## LiTaO3 (R3c), LiNbO3-type structure, in uniaxial strain normal to (11-20), lateral lattice held
r2SCAN meta-GGA results
d(Li–O) of the most stretched bond at tensile strain ε = 0%: 2.034 Å
d(Li–O) of the most stretched bond at tensile strain ε = 1.2%: 2.069 Å
d(Li–O) of the most stretched bond at tensile strain ε = 3%: 2.135 Å
d(Li–O) of the most stretched bond at tensile strain ε = 6%: 2.279 Å
d(Li–O) of the most stretched bond at tensile strain ε = 7.5%: 2.435 Å
d(Li–O) of the most stretched bond at tensile strain ε = 8.1%: 2.517 Å

## LiNbO3 (No. 161), LiNbO3-type, (0001)[-1100] shear, other stress components relaxed
r2SCAN meta-GGA results
Li-O bond length (most elongated bond of this type) under a shear strain of 17.5%: 2.339 Å
Li-O bond length (most elongated bond of this type) under a shear strain of 18.9%: 2.458 Å
Li-O bond length (most elongated bond of this type) under a shear strain of 21%: 2.647 Å
Li-O bond length (most elongated bond of this type) under a shear strain of 24.5%: 2.875 Å